According to r2SCAN, the (100) surface of RaPdSi in P21/c has a work function of 1.82 eV.